{"formula": "CoFe", "sg": "Pm-3m", "case": "external pressure of 6 GPa", "xc": "r²SCAN", "remark": "doubtful", "average Fermi velocity [10⁵ m/s]": 5.899}
{"formula": "Mg3P2", "sg": "Pn-3m", "lab value": "Mg3P2 (Ia-3): band gap = 1.6 eV (approximate value)", "xc": "LDA", "calculated Eg (direct) [eV]": 1.119}